Computed values

| formula | space group | method | remark | result |
|---|---|---|---|---|
| monoclinic NiS3O9 | Cc | r²SCAN+U | without LO-TO splitting | highest-frequency Γ mode without LO–TO splitting 1345 cm-1 |
| hexagonal Sc5Sb3S | P6_3/mcm | DFT-r2SCAN | - | pressure coefficient dω/dp of the highest optical phonon 6.8 cm-1/GPa; Grüneisen parameter of the highest-frequency mode 1.52; minimum mode Grüneisen parameter for frequencies at or above 50 cm-1 1.1; bulk modulus 84 GPa |